DFT results

Task: estimate the RPBE ΔSCF on r2SCAN+rVV10 geometries result for a surface Ir atom (bonded to O and 9 Ir, and to W of the adsorbate; 1.1 Å below the adsorbate-free surface's top heavy atom; one of 2 alike) beside reacted W(CO)6 (split into C4O4W (on Ir and O) and 2 × CO (on Ir)) on Ir(111) with a quarter monolayer of O adsorbed at fcc hollows in a (2×2) pattern (surface coverage 0.98 nm⁻²) (remark: its lab check passed, but had no case like this; other products may be lower).
Answer: EB(Ir 4f7/2) (EF = 0, calibrated to one experimental line) 60.72 eV and ΔBE(Ir 4f7/2) vs. the substrate peak -0.09 eV